Calculated properties

When CH3CH2CH3 adsorbed on Hf/N-terminated HfN(100) is calculated with detailed balance with unit sticking on r2SCAN+rVV10//rev-vdW-DF2 (remark: the same calculation in rev-vdW-DF2 missed its lab check on binding energies; the program warned about an electronic state), the log10(k_des/s⁻¹) at 200 °C is 10.2, the log10(k_des/s⁻¹) at 300 °C is 11.1 and the log10(k_des/s⁻¹) at 400 °C is 11.7.